Within DFT (PBEsol), In3P2As (Imm2) is found to have a calculated energy band gap of 0.0 eV. Within PBE0, SiSn (Cm) (-1% biaxial strain in the (001) plane) is found to have a calculated energy band gap of 1.1 eV. NdIr3B2 (P6/mmm) (+2.4% uniaxial strain along [11-20]) was studied in DFT (LDA), where its calculated energy band gap equals 0.0 eV. Within DFT (LDA), ordered Ge2.5Sn0.5N4 (I-4) is found to have a calculated energy band gap of 1.6 eV. TlKPb2I6 (P4/mmm) was studied in DFT (PBEsol), where its calculated energy band gap equals 1.3 eV. Within revPBE, Ba4Zr2SnPbO12 (I4/mmm) is found to have a calculated energy band gap of 1.4 eV. InAl2Sb3 (P3m1) was studied in DFT (PBEsol), where its calculated energy band gap equals 0.5 eV. Within DFT (LDA), ordered Ga0.6Al0.4P0.6As0.4 (R3m) is found to have a calculated energy band gap of 1.2 eV. NbWC (P4/nmm) was studied in LAK, where its calculated energy band gap equals 0.0 eV. As measured, ZnIn2S4 (Fd-3m) has a band gap of 2.4 eV (spinel, 80 K, photoluminescence and resonant Raman). Within DFT (PBE), cubic spinel zinc indium sulfide is found to have a calculated energy band gap of 1.4 eV. Within DFT (PBE), ordered Si0.625Ge0.375 (P-43m) (-1.2% biaxial strain in the (111) plane) is found to have a calculated energy band gap of 0.4 eV. Measurements on GeTe (R3m) find an optical gap of 0.5 eV. Within DFT (PBEsol), alpha-germanium telluride (R3m) is found to have a calculated energy band gap of 0.3 eV.